| compound | system | theory | remark | work function shift ΔΦ on coating [eV] |
|---|---|---|---|---|
| bare Cu(100) surface | ordered monolayer of the phosphonic acid C8H19O3P (R-PO(OH)2 → RPO3H* + ½ H2, R = octyl), 5.26 × 10¹⁴ molecules/cm², 2 per cell | optB88-vdW on rev-vdW-DF2 geometries | this kind of calculation missed its lab check; such changes were mostly too negative; noisy by about 0.05 eV; a proton has passed between the heads, so the equation gives their average form | -0.83 |